With r²SCAN, we obtain for antipolar orthorhombic (Pbca) Hf0.5Zr0.5O2 with La on 6.25% of the cation sites, Gd on 6.25% of the cation sites and compensating vacancies on 3.12% of the O sites (stress-free, one quasi-random Hf14Zr14La2Gd2O62 cell) (remark: not checked against measurements) a shortest edge of the pseudocubic cell of 5.097 Å, a middle edge of the pseudocubic cell of 5.165 Å and a longest edge of the pseudocubic cell of 5.294 Å.